According to r2SCAN+rVV10, the etch step (*Ge)2SiF2 → the surface without it + SiF2(g) (SiF2 leaving; once the site has reacted with 1 F2; Ge in place of two of the site's Si neighbours) on mono-F-terminated Si(100)-(2×1) (one F bonded to each dimer atom) (in-plane supercell area: 1.18 nm2) has a ΔZPE of reaction with the products at infinite separation of -0.11 eV.
At the r2SCAN+rVV10 level, the reaction BCl3(g) → BCl2* + Cl* (dissociative adsorption; BCl2 goes to the Ge atom and Cl to the Si atom) at neighbouring atoms of two dimers in one row (bare Si and bare Ge) on otherwise hydrogen-covered silicon (001)-(2×1) surface (2.36 nm² simulation cell) shows a difference in zero-point energy between the product and the separated reactants (product minus reactants) of 0.03 eV.
At the r2SCAN+rVV10 level, the etch step (*Ge)3GeF + F2(g) → (*Ge)2GeF2 + *GeF (F2 breaking the Ge-Ge back bond) on Ge(111) with a single hydrogen atom chemisorbed on each first-layer germanium atom (lateral cell size: 1.25 nm²) shows a ΔE_ZPE for forming the product from the separated reactants of 0.05 eV.
According to r2SCAN+rVV10, the reaction SiH3* → SiH2* + H* (decomposition of an adsorbed fragment; the group's H moves to a surface Si atom that is three or more bonds from its site, and its Si atom bonds to a surface Si atom that is bonded to its site) at the two atoms of one dimer (Si-SiH3 and Si-H) on otherwise clean Si(001)-2×1 with one C atom replacing the atom at the nearest equivalent top site not bonded to the site (2.36 nm² simulation cell) (remark: a bare dimer is flat rather than buckled in some state; other bonds change too; the product isn't quite the equation's) has a zero-point correction to ΔE_rxn of -0.01 eV.